Calculations on Ti$_2$FeCo$_3$GaGe in #129 with r2SCAN meta-GGA yield a bulk modulus of 178 GPa. With r2SCAN meta-GGA, we obtain for Ti$_2$SnSb$_3$ in #42 a bulk modulus of 92 GPa. With r2SCAN meta-GGA, we obtain for Cr$_3$Os$_2$Ag$_2$ in #139 a bulk modulus of 151 GPa. With r²SCAN+D4, we obtain for CdP$_2$O$_6$N$_2$H$_6$ in #147 a bulk modulus of 54 GPa. Calculations on PdSe$_2$ in #15 with r²SCAN+rVV10 yield a bulk modulus of 59 GPa. With r2SCAN meta-GGA, we obtain for Zr$_{30}$Ag$_5$In$_{12}$Ga in #97 a bulk modulus of 104 GPa. With r2SCAN meta-GGA, we obtain for PdGeO3 in Pnma a bulk modulus of 138 GPa. Calculations on Ba$_2$CuSi$_3$ in #191 with r²SCAN+rVV10 yield a bulk modulus of 61 GPa.